DFT results

Compound & Symmetry & System & Theory & Remark & Result \\
\hline
ordered Hf$_{0.5}$Zr$_{0.5}$O$_2$ & No. 7 & Mn$_{\mathrm{Hf}}$ defect, polar orthorhombic phase, Hf and Zr in alternate (001) planes, charge -1, spin 2, about C1 symmetry, nucleus: Zr with 7 O at 2.04 to 2.25 Å, 3.37 Å from the atom with the most spin & HSE06 & - & integrated spin magnetization in the atom's Voronoi volume 0.002 electrons; integrated s spin density inside the atomic PAW sphere 0.001 electrons; integrated d spin density inside the atomic PAW sphere 0.001 electrons \\
Ge & Fd-3m & interstitial Co at the perfect screw dislocation, Burgers vector 1/2⟨110⟩, line along ⟨110⟩, core structure: glide set, reconstructed with a double period, one defect per 16.1 Å of line & r2SCAN & - & distance between cobalt and its closest atom in the bulk, charge +1 2.52 Å; net charge on the cobalt atom from Löwdin population analysis, for the bulk defect with total charge +1 0.80 e; Hirshfeld magnetic moment of Co in the bulk in charge state +1 1.75 μ_B \\
amorphous InGaZnO$_4$ cooled from the melt at 3 K/ps & - & In atom (bonded to 5 O at 2.06 to 2.27 Å), pristine structure from quench run 6 & LAK on r²SCAN geometries & such values missed their lab check, which had only other elements; a learned potential made the glass & C_Q(¹¹⁵In) -227 MHz \\
gaseous ZnC7H16O, the monomer of Zn4(OCH2tBu)4(Et)4 & - & from the P42/n crystal, 2 f.u. per primitive cell & rev-vdW-DF2 & - & lowest harmonic vibrational frequency 11 cm^-1 \\
a-In-Zn-O (cation ratio In:Zn = 2:1) & - & O atom (of a hydroxyl; neighbours In at 2.23 Å (which has 5 O), In at 2.25 Å (5 O), In at 2.29 Å (6 O); H at 0.993 Å; 0.99 Å from the defect) at interstitial H (charge +1; as a hydroxyl; nearest metals Zn at 2.3 Å, In at 2.6 Å, In at 2.7 Å, In at 2.8 Å and In at 3.0 Å) & r2SCAN & not checked against measurements; a learned potential made the glass; without the cell's charged background, about 0.2 eV higher per unit of positive charge; with the core hole its sign may differ & initial-state contribution to the O 1s binding energy shift from the average over O atoms in the defect-free film 0.64 eV; initial-state chemical shift of the O 1s XPS binding energy from the same atom's defect-free value 1.33 eV \\
Si$_3$N$_4$ on polar-face GaN & - & Ga atom (bonded to 3 N at 1.97 to 2.07 Å and 1 Ga at 2.76 Å; 1.8 Å from the defect's centre; 4.1 Å into the GaN from the interface at the N face (000-1) of GaN) at an N vacancy (charge -1; 3.3 Å into the GaN from the interface at the N face (000-1) of GaN) in a stack & PBEsol ΔSCF on HSE06 geometries & atoms' shifts narrowly missed their lab check; one small model of the interface & XPS binding-energy shift of Ga 2p from the same atom's defect-free value -0.67 eV; Ga 2p ΔBE, initial-state part (with defect minus without, same atom) -0.18 eV; final-state component of the Ga 2p CLS vs. the same atom in the defect-free cell -0.49 eV \\
monoclinic As$_2$Se$_3$ & No. 12 & Pd$_{\mathrm{As}}$ defect, Wyckoff position 4i, 3-fold coordinated by Se, average bond length 2.47 Å & DD-RSH-CAM & - & nearest-neighbor Pd-As distance (charge state -3) 2.39 Å; off-centre displacement of the Pd atom at charge -3 0.95 Å \\
fluorinated alpha-Al$_2$O$_3$(0001), 10.2 F/nm² & - & ligand transfer F* + Si(CH3)3(NMe2) → NMe2* + SiF(CH3)3, which hands NMe2 to a top Al atom (originally bonded to 2 O and 2 F), periodic surface cell, 1.37 nm² in area & r²SCAN+rVV10 & not checked against measurements; the starting site has a lower form & adsorption energy before reaction (negative if bound) -1.66 eV; ΔE$_{rxn}$ (separated reactants → separated products) -0.30 eV; reaction energy from the separated reactants to the adsorbed products, before desorption -0.64 eV; reaction energy of the product desorption step 0.35 eV \\
gas-phase abstraction Pt(CH3)3Cp + NH2 → Pt(CH2)(CH3)2Cp + NH3 & - & - & ωB97X-D3(BJ) & - & reaction entropy ΔS$_r$ (298 K, 1 bar) 5.0 J/(mol K); change in zero-point energy on reaction 3.1 kJ mol⁻¹ \\
Br-doped wurtzite CdSe (P6₃mc) with Br on 2.78% of the Se sites (4.9×10²⁰ cm⁻³) & - & ordered doping with neutral centers, lattice parameters constrained to undoped r2SCAN+rVV10 values, excluding spin-orbit coupling & TASK on r²SCAN geometries & not checked against measurements & zone-folding-corrected Fermi velocity ratio v$_F$(doped)/v$_F$(undoped band) 0.99; retained spectral weight (unfolded band, Fermi surface) 98 %; fraction of the band's weight on bromine at the Fermi surface 1.1 %; contribution of the replaced host atom to the band at the Fermi surface before doping 1.3 % \\
diamond(111), with one H on each top C atom, after replacing 4.6 H per nm² by Cl & - & periodic surface cell, 0.88 nm² in area & r²SCAN+rVV10 & - & back bonds broken per computational cell 0 \\
tetragonal iridium oxide (IrO$_2$) & No. 136 & chromium diffusing by the vacancy mechanism, on the Ir sublattice, in a pair with one Ir vacancy & PBEsol on r²SCAN geometries & not checked against measurements & solute–vacancy binding enthalpy at 0 K (positive when the pair is bound) 0.00 eV \\